compound	space group	theory	result	measured
GdRbTe2	R-3m, #166	HSE06	calculated direct band gap 2.10 eV; calculated band gap with SOC 1.71 eV	-
A-type lutetium(III) oxide	P-3m1, #164	r2SCAN	calculated direct band gap 4.52 eV	Lu2O3 (Ia-3): band gap 5.5 eV
Cs2ZrBr4F2	C2/m	HSE06	calculated direct band gap 4.19 eV; calculated band gap with SOC 4.13 eV	-
NH4HCO2	Pc, #7	HSE06	calculated direct band gap 6.46 eV; calculated band gap with SOC 6.39 eV	-